{"compound": "monoclinic AlIn₅P₃As₃", "space_group": "Cm", "method": "PW91", "remark": "doubtful: it includes the strain energy of another functional's geometry", "enthalpy of mixing ΔH_mix from the Cm end members Al₂PAs and In₂PAs [meV/atom]": 6.742}